vacuum-separated HfO2 (001) slab containing 8 cation planes and constructed from the non-centrosymmetric orthorhombic structure (space group Pca2_1), polarization along c, 1 OH⁻ adsorbed on the positive surface and 1 H⁺ on the negative surface per 26 Å² cell by LDA on r2SCAN+rVV10 geometries (remark: not checked against measurements) → surface formation energy (mean of both faces, relative to the crystal and free H2O at 0 K) 1.37 J m⁻², energy above the monoclinic bulk (space group P21/c), with H2O referenced to the free molecule at 0 K 327.9 meV per cation, polymorph energy of the bulk from which the slab was cut, measured from the monoclinic (P21/c) bulk 48.6 meV per cation
interstitial H near the Ge(001)/GeO2 interface, 2.4 Å into the amorphous GeO2 from interface 1, bonded to 1 O at charge +1, bonded to 1 O at charge -1, Fermi level at the VBM of Ge, against H2 molecules by DFT-r2SCAN (remark: one site in one model; its depth differs with its charge; not checked against measurements) → defect formation energy E_f for q = +1 0.06 eV